Calculated properties

When Sn2CdZnSe4 (space group I-42m, No. 121) is calculated with DFT (LDA), the mean atomic volume is 30 Å³/atom.
When PbAs2O6 (space group P-31m) is calculated with DFT-HSE06, the theoretical energy band gap is 3.9 eV.
When Pt6Ag2Zn (space group Fmmm, No. 69) is calculated with HISS, the theoretical energy band gap is 0.0 eV.
We ran DFT-r2SCAN on CaAu4As2 (space group R-3m, No. 166) and found that its theoretical energy band gap is 0.0 eV.
When WPd7 (space group I4/mmm, No. 139) (under 3 GPa) is calculated with DFT-PBEsol, the mean atomic volume is 14 Å³/atom.
When Ta2OsIr2NiZn2 (space group P-4m2, No. 115) is calculated with DFT-r2SCAN (remark: doubtful: it relaxed to a cell whose proportions differ from the given one's by over 8%), the theoretical energy band gap is 0.0 eV.
When Mg2Sn2PAs3 (space group Pm, No. 6) is calculated with DFT-PBEsol, the heat of formation is -0.2 eV atom⁻¹.
When Rb3NbSe3Te (space group R3m, No. 160) is calculated with DD-RSH-CAM, the theoretical energy band gap is 3.4 eV.
When AgIn3P2Te2 (space group P-4m2, No. 115) is calculated with N12, the mean atomic volume is 29 Å³/atom.
When YI3O9 (space group P21/c, No. 14) is calculated with DFT-PBEsol, the Debye temperature derived from elastic moduli is 292.1 K.
We ran DFT-r2SCAN on Cs3Ag2I (space group P4/mmm, No. 123) (-3% uniaxial strain parallel to [100]) and found that its mean atomic volume is 45 Å³/atom.
We ran DFT-r2SCAN on Ga4B3As7 (space group R3, No. 146) and found that its harmonic average of the effective mass of holes over crystal directions is 0.189 m0.
When C4H6Te2 (space group Fdd2, No. 43) is calculated with LAK (remark: doubtful), the harmonic average of the effective mass of holes over crystal directions is 2.760 m0.
We ran MACE-MPA-0 (machine-learned potential) on K6Bi2SC4O16 (space group Fd-3) (remark: without LO-TO splitting) and found that its highest Γ-point phonon frequency is 1295 cm⁻¹.
We ran DD-RSH-CAM on C8H4P2 (space group P21/c, No. 14) and found that its theoretical energy band gap is 3.7 eV.
When Na2TlInI4 (space group Imma) is calculated with DFT (LDA) (remark: doubtful: it includes the strain energy of another functional's geometry), the heat of formation is -1.2 eV atom⁻¹.